YScAlN3 (space group P2/m) (1 + 1 superlattice) was studied in DFT-PBEsol, where its mean Sc–neighbor distance (6 nearest neighbors) equals 2.218 angstrom and its mean Al–neighbor distance (6 nearest neighbors) equals 2.191 angstrom.